Q: What does DFT-LDA give for MgZnO2 [No. 156] ((0001) biaxial strain, ε∥ = +3%, ε⊥ = 0)?
A: The low-frequency dielectric constant is 8.

Q: What does PBE+D3 give for a freestanding sheet of In3GaS4 (ε_biax = -1% in plane) (remark: doubtful)?
A: The ionization potential (IP) is 6.4 eV.

Q: What does DFT (PBE) give for NiCoPt6 [No. 99] (remark: not the ground state; doubtful: it includes the strain energy of another functional's geometry)?
A: The formation enthalpy is -0.1 eV/atom.

Q: What does DFT (PBE) give for Sn2GeSe3 [No. 164]?
A: The formation enthalpy is -0.4 eV/atom.

Task: estimate the PET-MAD-S 1.6 (machine-learned potential) result for SnGe11 [No. 156].
Answer: formation enthalpy 0.0 eV/atom

Task: estimate the PET-OMAD-S (machine-learned potential) result for BiBPAs [R3m].
Answer: C11 116.5 GPa, C12 24.33 GPa, C13 9.43 GPa, C33 75.06 GPa and C44 -7.95 GPa

Task: estimate the PBE+U result for PbCd2V2O8 [No. 166].
Answer: calculated gap between occupied and unoccupied bands at the sampled k-points (may overestimate the band gap, reported as 0 below 0.1 eV) 1.41 eV

Task: estimate the PET-MAD-S 1.6 (machine-learned potential) result for InAlN2 [No. 156] ((10-10)-plane biaxial strain: +2%).
Answer: strain energy 10.68 meV atom⁻¹ and mean biaxial stress (tension positive) 6.470 GPa

Task: estimate the MACE-MPA-0 (machine-learned potential) result for WReO6 [No. 123].
Answer: Hill shear modulus 115.7 GPa, polycrystalline Young's modulus (Hill) 293.1 GPa, C11 359.8 GPa, C12 237.9 GPa, C13 32.30 GPa and C33 561.0 GPa

Q: What does SevenNet-l3i5 (machine-learned potential) give for Pt2Pd2GeSi3 [No. 6] (uniaxial strain ε = -0.75% along [010])?
A: The strain energy is 0.150 meV atom⁻¹ and the axial stress under uniaxial loading (tensile positive) is -0.399 GPa.

Q: What does rVV10 give for VNbS4 [P-6m2] (-2.4% biaxial strain in the (0001) plane)?
A: The magnetization M is 0.2 μB per atom.

Q: What does PBE+U give for Fe3CoZr2O8 [No. 15]?
A: The magnetization M is 0.1 μB per atom.

Task: estimate the LDA (VWN) result for Sr2ZrSnO6 [No. 123].
Answer: calculated bandgap energy 2.3 eV

Task: estimate the DFT (PBEsol) result for CdMg3Se4 [No. 38].
Answer: volume per atom 28 A^3/atom

Task: estimate the DFT (PBEsol) result for Na2FeO3 [No. 36] ((001)-plane biaxial strain: -0.5%) (remark: doubtful: the gap is so narrow that the bands may be inverted).
Answer: harmonic average of the effective mass of holes over crystal directions 1.908 m0

Task: estimate the r2SCAN meta-GGA result for V4P [No. 221] (remark: doubtful).
Answer: density of states N(E) averaged over approximately EF ± 0.2 eV 1.496 states/eV per atom

Q: What does CHGNet 0.3.0 (machine-learned potential) give for NaPt2 [No. 227] (at the lattice parameters of CaPt2)?
A: The lowest q = 0 optical phonon frequency ν_opt (minus sign if imaginary) is 62.29 cm-1.

Task: estimate the PET-OMAD-S (machine-learned potential) result for SnMoTe4 [P2/m].
Answer: formation enthalpy -0.1 eV/atom

Q: What does PET-OMAD-S (machine-learned potential) give for Ta2WSi3C6 [No. 156]?
A: The Hill shear modulus is 81.50 GPa, the polycrystalline Young's modulus (Hill) is 216.9 GPa, the C11 is 354.2 GPa, the C12 is 121.2 GPa, the C13 is 148.8 GPa and the C33 is 380.3 GPa.

Task: estimate the DFT-LDA result for Mg2GeSiN4 [No. 7].
Answer: calculated lowest direct bandgap 3.853 eV

Q: What does PET-OMat-S (machine-learned potential) give for MnFe2Pt3 [P4/mmm]?
A: The C44 is 95.17 GPa.

Q: What does DFT (PBEsol) give for TaNbO5 [No. 11] (+1.12% [010]/[100] shear strain)?
A: The electron band mass is 0.61 m0.

Task: estimate the PBE+D3(BJ) result for Mo4S7Se [Pm] (-3% biaxial strain in the (001) plane).
Answer: volume per atom 17 A^3/atom

Task: estimate the DFT-LDA result for Mg2CdSnO4 [No. 6] (remark: doubtful: it includes the strain energy of another functional's geometry).
Answer: formation enthalpy -2.0 eV/atom